Crystal  Symmetry  Case  Method  Remark  Result
Nb1 O5 Ta1  Pm  [001] axis strained by +1.5%, remaining dimensions unchanged  DFT-PBE  doubtful  harmonic average of the effective mass of holes over crystal directions 2.224 m0
half-Heusler TiNiGe  -  -  DFT-PBEsol  -  harmonic average of the effective mass of holes over crystal directions 0.896 m0; polycrystalline shear modulus in the Voigt-Reuss-Hill approximation 90.43 GPa; polycrystalline Young's modulus (Hill) 228.3 GPa; elastic stiffness constant C11 263.9 GPa; elastic stiffness constant C12 108.3 GPa
N2 O1 Ti2  Cmc21  (010) plane strained biaxially by +1.5%, remaining dimensions unchanged  DFT-PBEsol  doubtful  harmonic average of the effective mass of holes over crystal directions 1.736 m0
N11 Na3 V6  P4bm  -1% uniaxial strain parallel to [100]  DFT (r2SCAN)  -  harmonic average of the effective mass of holes over crystal directions 1.659 m0; strain energy 0.333 meV per atom; uniaxial stress (tension positive) -0.765 GPa
ordered Hg0.5Zn0.5S  P3m1  -  mBJ  -  harmonic average of the effective mass of holes over crystal directions 0.541 m0
ordered Cd0.2Zn0.8S  I-4m2  in the CdZn4Se5 lattice  DFT (r2SCAN)  -  harmonic average of the effective mass of holes over crystal directions 0.383 m0
ordered W0.75Mo0.25Se2  Pmm2  +1.5% isotropic strain within the (010) plane  rev-vdW-DF2  -  harmonic average of the effective mass of holes over crystal directions 0.859 m0; strain energy 5.992 meV per atom; average in-plane stress (σxx + σyy)/2 (tensile > 0) 3.129 GPa
smithsonite (ZnCO3)  R-3c  at 10 GPa  DFT-PBEsol  -  harmonic average of the effective mass of holes over crystal directions 1.605 m0